{"compound": "m-ZrO2", "system": "Ta on the Zr site paired with Cl on the O site, charge 0, spin 1, on the O site with 3 Zr at a mean 2.09 Å, about C1 symmetry, nucleus: Zr with 7 O at 2.05 to 2.28 Å, 3.19 Å from the atom with the most spin", "method": "r2SCAN on HSE06 geometries", "remark": "hardly checked against measurements for such a metal; the isotropic part lacks core polarization; in a test radical the isotropic part was over 25% off the all-electron value", "⁹¹Zr anisotropic hyperfine coupling constant b (A∥ = a + 2b) [MHz]": -1.09}